Simulation summary

amorphous InGaZnO4 of low density (5.24 g/cm³), Zn atom (neighbours O at 1.94, 1.96, 1.99 and 2.12 Å; nearest metal Zn at 3.07 Å; 2.71 Å from the defect) at interstitial H (charge +1; as a hydroxyl; nearest metals In at 2.6 Å, Zn at 2.7 Å, Zn at 2.7 Å, Zn at 2.7 Å and Ga at 3.3 Å) / DFT (r2SCAN) (remark: not checked against measurements; a learned potential made the glass; without the cell's charged background, about 0.2 eV higher per unit of positive charge; with the core hole its sign may differ) / initial-state ΔBE(Zn 1s) vs. the Zn mean in the defect-free film 0.07 eV / initial-state zinc 1s core-electron binding energy minus that of the same atom without the defect 0.45 eV
alpha-quartz SiO2 (P3221), Mg on Si's site next to N on O's site, charge +1, spin 1, about C1 symmetry, nucleus: Mg with 4 O at 1.84 to 2.19 Å, part of the defect, 3.49 Å from the atom with the most spin / hybrid DFT (HSE06) / magnesium-25 quadrupole coupling constant eQV_zz/h 22.3 MHz / η 0.78 / N↑ − N↓ in the atom's Voronoi cell 0.000 electrons